Within ωB97M-V//ωB97X-D3(BJ), gaseous CoMe(CO) (name: carbonyl(methyl)cobalt) is found to have a Co 3d character of the orbital vacated on vertical ionization of 92 % and a √⟨r²⟩ of the orbital emptied upon vertical ionization of 0.9 angstrom.

gaseous Co(CO)2 (name: dicarbonylcobalt) was studied in ωB97M-V//ωB97X-D3(BJ), where its Co 3d character of the orbital vacated on vertical ionization equals 66 %, its Co 4s character of the orbital vacated on vertical ionization equals 33 % and its √⟨r²⟩ of the orbital emptied upon vertical ionization equals 1.2 angstrom.